DFT results

crystal & symmetry & system & functional & remark & calculated smallest direct gap [eV] \\
\hline
RaZnPF & P4/nmm & (100) surface, 8.3 Å film & SOGGA & - & 1.053 \\
In2GaAlSe6 & C2/c & (001) facet, 5.3 Å thin film & HSE06 & - & 2.454 \\
AgTlS & Pnma & (010) facet, 6.5 Å thin film & HSE06 & - & 1.738 \\
ScInTe2 & R-3m & (11-20) facet, 10.4 Å thin film & r2SCAN & doubtful: the gap is so narrow that the bands may be crossed or inverted & 0.280 \\